Task: estimate the DFT-PBEsol result for the neutral Si self-interstitial in monoclinic ordered Ge0.25Si0.75 in P21/m (32-atom cell).
Answer: computed occupied-unoccupied gap 0.000 eV

Q: What does HSEsol give for a neutral N monovacancy (site 5 of 6) in triclinic GaAl7N6P2 in P1 (32-atom cell)?
A: The computed occupied-unoccupied gap is 0.000 eV.

Q: What does MS2 give for a neutral Hg-on-Al antisite defect in tetragonal HgAl2Se4 in I41/amd (28-atom cell) (remark: doubtful: the moment doesn't fit the electron count, so bands are partly filled on this k-mesh)?
A: The computed occupied-unoccupied gap is 0.000 eV.

Q: What does DFT-PBEsol give for a neutral As monovacancy (site 1 of 4) in monoclinic ordered InP0.2As0.8 in Cm (30-atom cell)?
A: The computed occupied-unoccupied gap is 0.000 eV.

Task: estimate the WC result for orthorhombic Y2Sc3N5 in Immm.
Answer: computed occupied-unoccupied gap 0.000 eV

Task: estimate the PBEsol0 result for a N atom occupying an O lattice site (site 3 of 4) in monoclinic ordered Ge0.25Si0.75O2 in P2/m (1 in 32).
Answer: computed occupied-unoccupied gap 3.678 eV, net spin magnetization integrated over the cell 1 μ_B and maximum local spin moment 0.610 μ_B

Q: What does DFT-HSE06 give for a P atom occupying an O lattice site in ilmenite-type MgTiO3 (16.7% P)?
A: The computed occupied-unoccupied gap is 1.530 eV, the net spin magnetization integrated over the cell is 1 μ_B and the maximum local spin moment is 0.376 μ_B.

Q: What does DFT-PBEsol give for a Bi atom occupying a Ge lattice site (next to 4 Ge) in rhombohedral ordered Ge0.75Si0.25 in R3m (1 in 21)?
A: The computed occupied-unoccupied gap is 0.000 eV.

Q: What does DFT (LDA) give for As substituting for Se in TiSnS3Se in P3m1 (1 in 4)?
A: The computed occupied-unoccupied gap is 0.000 eV.

Q: What does DFT-PBEsol give for the neutral Al self-interstitial in tetragonal Ag2AlGaTe4 in I-4 (32-atom cell)?
A: The computed occupied-unoccupied gap is 0.000 eV.

Task: estimate the DFT-PBEsol result for a Zr atom occupying a Nb lattice site (site 1 of 2) in monoclinic ordered NbAs0.5P0.5 in Pc (1 in 16).
Answer: computed occupied-unoccupied gap 0.000 eV

Task: estimate the DFT-PBEsol result for a Hf atom occupying an Y lattice site (site 1 of 3) in rhombohedral Y3Sc4N7 in R3m (16.7% Hf).
Answer: computed occupied-unoccupied gap 0.000 eV

Q: What does DFT-PBEsol give for a neutral F interstitial in monoclinic MgSiO3 in C2/m (30-atom cell)?
A: The computed occupied-unoccupied gap is 0.000 eV.

Task: estimate the DFT-HSE06 result for a neutral As monovacancy in tetragonal ordered AlP0.6As0.4 in I-4m2 (50-atom cell).
Answer: computed occupied-unoccupied gap 0.803 eV, net spin magnetization integrated over the cell 1 μ_B and maximum local spin moment 0.046 μ_B

Q: What does WC give for monoclinic HfTi2VO8 in Pm?
A: The computed occupied-unoccupied gap is 0.140 eV.

Q: What does PW91 give for an O atom occupying a N lattice site in tetragonal BaCa2NSb in P4/mmm (25% O)?
A: The computed occupied-unoccupied gap is 0.000 eV.

Q: What does BLYP give for a neutral Li interstitial in Si2GeSn in P-4m2 (32-atom cell)?
A: The computed occupied-unoccupied gap is 0.000 eV.

Task: estimate the DFT-PBEsol result for a Si atom occupying an As lattice site (site 3 of 5) in rhombohedral ordered In0.8Al0.2As in R3m (6.67% Si).
Answer: computed occupied-unoccupied gap 0.000 eV

Task: estimate the DFT-r2SCAN result for a neutral Al vacancy (site 2 of 6) in GaAl6As5Sb2 in Cm (42-atom cell) (remark: doubtful: the moment doesn't fit the electron count, so bands are partly filled on this k-mesh).
Answer: computed occupied-unoccupied gap 0.000 eV

Q: What does GFN1-xTB (tight binding) give for an Al atom occupying a Si lattice site in cubic ordered Si0.375Ge0.625 in P-43m (1 in 12)?
A: The computed occupied-unoccupied gap is 0.000 eV.

Task: estimate the DFT-r2SCAN result for Se substituting for S in Sn2STe in R-3m (1 in 7).
Answer: computed occupied-unoccupied gap 0.000 eV

Task: estimate the vdW-DF-C09 result for a Pb atom occupying a Ga lattice site in monoclinic ordered In0.75Ga0.25Se in Cm (under +1% of biaxial strain in the (10-10) plane, 1 in 4) (remark: doubtful: the moment doesn't fit the electron count, so bands are partly filled on this k-mesh).
Answer: computed occupied-unoccupied gap 0.000 eV

Task: estimate the PBE0 result for a neutral N interstitial in GeSi5N8 in I-4 (28-atom cell).
Answer: computed occupied-unoccupied gap 3.033 eV, net spin magnetization integrated over the cell 1 μ_B and maximum local spin moment 0.205 μ_B

Q: What does DFT (LDA) give for a Sb atom occupying a S lattice site (next to 3 Ga) in rhombohedral ordered In0.5Ga0.5S in R3m (12.5% Sb)?
A: The computed occupied-unoccupied gap is 0.000 eV.

Task: estimate the DFT-PBEsol result for Sn2SeTe in R-3m.
Answer: computed occupied-unoccupied gap 0.000 eV

Q: What does PBEsol+D3 give for a neutral Zn monovacancy (site 1 of 2) in trigonal ordered Cd0.5Zn0.5O in P3m1 (32-atom cell) (remark: doubtful: the moment doesn't fit the electron count, so bands are partly filled on this k-mesh)?
A: The computed occupied-unoccupied gap is 0.000 eV.

Q: What does DFT-HSE06 give for a Hf atom occupying a Zr lattice site in tetragonal ZrGeTe in P4/nmm (25% Hf)?
A: The computed occupied-unoccupied gap is 0.097 eV.

Q: What does DFT-PBEsol give for a Cd atom occupying an In lattice site (next to 2 As and 2 Sb) in orthorhombic In2Al2AsSb3 in Pmm2 (1 in 8)?
A: The computed occupied-unoccupied gap is 0.000 eV.

Q: What does HSE03 give for a Bi atom occupying a Si lattice site (site 4 of 5) in trigonal Ge7Si5 in P3m1 (1 in 15) (remark: doubtful: the step to a band edge, which was taken from another method's bands, may not hold here)?
A: The computed occupied-unoccupied gap is 0.000 eV.

Q: What does DFT-PBEsol give for a neutral Ga monovacancy (site 1 of 3) in trigonal Ga3AlN2P2 in P3m1 (32-atom cell)?
A: The computed occupied-unoccupied gap is 0.000 eV.

Task: estimate the rVV10 result for trigonal ordered Cd0.25Zn0.75O in P3m1.
Answer: computed occupied-unoccupied gap 0.073 eV

Task: estimate the MS2 result for a neutral C monovacancy in rhombohedral Al2CTe in R3m (28-atom cell) (remark: doubtful: the moment doesn't fit the electron count, so bands are partly filled on this k-mesh).
Answer: computed occupied-unoccupied gap 0.000 eV